First-principles data

* TiSi in Pnma, Ca on Ti's site: PBEsol on r2SCAN geometries (remark: not checked against measurements) dissolution energy of Ca with elemental bulk Ca and Ti as reference states 2.37 eV
* monoclinic HfO2, niobium on the hafnium site paired with sulfur on the oxygen site (Nb_Hf–S_O), charge -1, spin 1, on the O site with 3 Hf at a mean 2.08 Å, about C1 symmetry, nucleus: S with 1 Nb at 2.34 Å, 3 Hf at 2.37 to 3.06 Å and 1 O at 2.69 Å, part of the defect, 2.34 Å from the atom with the most spin: DD-PBE0 on HSE06 geometries ³³S nuclear quadrupole coupling constant -7.03 MHz, Voronoi spin population of the atom 0.052 electrons